Calculated properties

A neutral silver-site vacancy (VAg) in silver ferrite in R$\bar{3}$m (28-atom simulation cell, with respect to the elemental phases) was studied in GGA-PBEsol, where its E$_f$ equals -0.02 eV. Within rev-vdW-DF2, the (010) surface of YIn2N3 in Immm (4.8 Å film) is found to have a computed E$_g$ (direct) of 0.293 eV. barium cadmium tantalate in P$\bar{3}$m1 was studied in HSE06@PBE, where its computed largest gap near E$_F$ equals 5.265 eV and its computed HOMO-LUMO gap equals 5.265 eV. The (100) surface of ordered InAs$_{0.5}$Sb$_{0.5}$ in Pmn2$_1$ (6.8 Å thin film) was studied in MACE-MPA-0 (machine-learned potential), where its γ$_{surf}$ equals 0.42 J/m². Within GGA-PBEsol, the (100) surface of TiSi in Cmmm (3.6 Å film) is found to have a γ$_{surf}$ of 1.80 J/m². A 2D sheet of Ge$_2$SbScSe$_5$ in P3m1 (1-layer) was studied in r2SCAN meta-GGA (remark: doubtful), where its ionization potential equals 6.40 eV. The (110) surface of palladium (5.5 Å thin film) was studied in LDA (VWN) (remark: doubtful: the average over energy may be far from the value at the Fermi level itself, and can even change the other way), where its N(E) within ~0.2 eV of E$_F$ equals 2.285 states/eV per atom. AlAsPY in Pmm2 was studied in r2SCAN meta-GGA, where its computed largest gap near E$_F$ equals 0.920 eV and its computed HOMO-LUMO gap equals 0.920 eV. A slab cut parallel to the (11$\bar{2}$0) plane of niobium diboride (roughly 9 Å in thickness, outermost Nb sites occupied by Hf) was studied in optB86b-vdW, where its work function equals 4.62 eV. Ni$_3$Sn in Pmmn was studied in DFT-LDA (remark: doubtful), where its N(E) within ~0.2 eV of E$_F$ equals 0.616 states/eV per atom. The (11$\bar{2}$0) surface of WC-type niobium nitride (5.9 Å thin film) was studied in GGA-PBE, where its N(E) within ~0.2 eV of E$_F$ equals 0.628 states/eV per atom. ordered In$_{1.5}$Al$_{1.5}$N$_2$P in P3m1 was studied in DFT-LDA (remark: doubtful: it includes the strain energy of another functional's geometry), where its formation energy from the elements equals -0.43 eV atom⁻¹. Within PET-OMat-S (machine-learned potential), the (010) surface of PdPtSi$_2$ in P2$_1$/m (7.2 Å thin film) is found to have a γ$_{surf}$ of 1.31 J/m². Measurements on Au (Fm-3m) find a mean surface energy of 1.39 J/m² (polycrystal). The (111) surface of gold in Im$\bar{3}$m (3.7 Å thin film) was studied in WC (remark: doubtful: it includes the strain energy of another functional's geometry), where its γ$_{surf}$ equals 1.30 J/m². Within MACE-MPA-0 (machine-learned potential), MgZnSiGeO6 in R3 is found to have an isotropic shear modulus μ (Hill approximation) of 75.80 GPa, a VRH Young's modulus of 196.8 GPa, a C$_{11}$ of 352.8 GPa, a C$_{12}$ of 137.0 GPa, a C$_{13}$ of 65.78 GPa and a C$_{33}$ of 255.9 GPa. Within SevenNet-l3i5 (machine-learned potential), MgPb$_4$S$_6$Sn in P2/m is found to have a V/N of 25.2 Å³ per atom. SnGeCSi5 in Amm2 was studied in GGA-PBEsol (remark: doubtful: the average over energy may be far from the value at the Fermi level itself, and can even change the other way), where its N(E) within ~0.4 eV of E$_F$ equals 0.270 states/eV per atom. Pb6SeTe5 in P-3m1 was studied in GGA-PBEsol (remark: doubtful), where its conduction-band effective mass equals 0.12 m_0. A niobium-for-tungsten substitution (NbW) in ordered W$_{0.5}$Mo$_{0.5}$Si$_2$ in P4/mmm (on 1 of 4 sublattice sites) was studied in GGA-PBE, where its cell length a equals 3.229 Å, its c-axis length equals 7.917 Å, its doped-site bond distance d$_{avg}$, averaged over the 10 nearest neighbours equals 2.648 Å and its change in cell volume per atom equals 0.918 %. The (100) surface of Al$_4$F$_3$N$_3$ in C2 (8.1 Å thin film) was studied in GGA-PBEsol, where its mean NN distance equals 1.845 Å, its z$_{max}$ − z$_{min}$ of the slab's atomic positions equals 7.476 Å and its minimum interatomic distance equals 1.797 Å. Within GGA-PBEsol, a neutral V vacancy in VFe2Sn in Fm-3m (32-atom cell) (remark: not the ground state) is found to have a N(E) within ~0.4 eV of E$_F$ of 0.844 states/eV per atom, a spin polarization near the Fermi level of 11.76 %, a cell spin magnetic moment of 2.592 μ_B and a maximum local spin moment of 0.456 μ_B. A nitrogen-for-carbon substitution (NC) in CPbSc$_3$ in P4/mmm (25% N-doped, at a (001) biaxial strain of -1.5% (ordered structure's axes)) was studied in GGA-PBEsol, where its N(E) within ~0.4 eV of E$_F$ equals 0.514 states/eV per atom. Within rev-vdW-DF2, a sheet of Hf2SSe2Te in Cm (1 layer) is found to have a work function of 5.01 eV. Within GGA-PBE, an indium-for-cadmium substitution (InCd) in CdLi$_2$Pb in Fm$\bar{3}$m (on 1 of 8 sublattice sites) (remark: doubtful) is found to have a N(E) within ~0.4 eV of E$_F$ of 0.295 states/eV per atom. GeLaSn in I$\bar{4}$m2 was studied in r2SCAN meta-GGA, where its formation energy from the elements equals -0.66 eV atom⁻¹. The (001) surface of bismuth disulfide in C2/m (13.2 Å thin film) was studied in WC (remark: doubtful: it includes the strain energy of another functional's geometry), where its γ$_{surf}$ equals 0.29 J/m². Within rigid-ion Morse (force field), zinc silicate in Pbam is found to have a lowest Γ-point phonon frequency excluding acoustic modes (imaginary reported as negative) of 99.46 cm^-1. An arsenic-for-selenium substitution (AsSe) (site 2 of 3) in ordered WS$_{0.5}$Se$_{1.5}$ in P3m1 (on 1 of 12 sublattice sites) was studied in MACE-MPA-0 (machine-learned potential) (remark: doubtful: it includes the strain energy of another functional's geometry), where its energy of substitution equals 1.27 eV. Within r2SCAN meta-GGA, a zinc-for-aluminum substitution (ZnAl) in aluminum niobate in Pnc2 (on 1 of 4 sublattice sites) is found to have a cell spin magnetic moment of 1 μ_B and a maximum local spin moment of 0.353 μ_B. AsGa$_2$In$_2$N$_3$ in Cm was studied in GFN1-xTB (tight binding), where its largest normal-mode wavenumber at the simulation cell's Brillouin-zone center equals 401.2 cm^-1 and its formation energy referenced to the Cm phases of In$_4$N$_3$As and Ga$_4$N$_3$As equals -42.34 meV/atom. RuTeTi in F$\bar{4}$3m was studied in GGA-PBEsol, where its computed largest gap near E$_F$ equals 0.744 eV and its computed HOMO-LUMO gap equals 0.744 eV. Within HSE06@PBE, a neutral oxygen-site vacancy (VO) (site 2 of 2) in ordered Hf$_{0.5}$Zr$_{0.5}$SiO$_4$ in I$\bar{4}$m2 (supercell of 36 atoms) is found to have a computed largest gap near E$_F$ of 3.990 eV and a computed HOMO-LUMO gap of 3.990 eV.